Simulation summary

| Compound | Space group | System | Functional | Result |
|---|---|---|---|---|
| BaPbZr2O6 | #25 | biaxial ε_∥ = -2%, (001) plane | PBEsol | distance from barium to the furthest atom in its first coordination sphere 3.205 Å; out-of-plane strain normal to (001) 2.072 % |
| Ba3ZrTi2O9 | #35 | under 10 GPa | PBEsol | distance from barium to the furthest atom in its first coordination sphere 2.893 Å; volume change -5.818 % |